Calculations on the reaction SiCH3* → CH3* + Si* on Ru(0001) with harmonic transition-state theory on rev-vdW-DF2 (remark: this method missed its lab check on barriers) yield a log10 of the forward rate constant in s⁻¹ (200 °C) of 1.0, a log10 of the forward rate constant in s⁻¹ (300 °C) of 2.9, a log10 of the forward rate constant in s⁻¹ (400 °C) of 4.3 and a log10 of the backward rate constant in s⁻¹ (300 °C, per site at unit coverages) of 5.9.